Simulation summary

Task: estimate the transition-state theory on HSE06-D3(BJ)//r²SCAN+rVV10 result for the reaction O-H* + HfCpCl3 → O-Hf(C5H5)Cl2* + HCl (HfCpCl3 = trichloro(cyclopentadienyl)hafnium) at a full inhibitor layer of bis(dimethylamino)dimethylsilane (bound by SiMe2(NMe2)2 + H* → SiC4H12N* + C2H7N; 2.1 per nm²) on amorphous SiO₂ with 4.1 OH/nm² (1.45 nm² supercell, gas pressure 10 Pa) (remark: not checked against measurements; one patch of a glass that a learned potential made; the slab has a lower form; with estimated vibrations).
Answer: log10 of the net turnover frequency in s⁻¹ at 150 °C, neglecting competing reactions -6.4, log10 of the net turnover frequency in s⁻¹ at 250 °C, neglecting competing reactions -5.7 and log10 of the net turnover frequency in s⁻¹ at 350 °C, neglecting competing reactions -5.2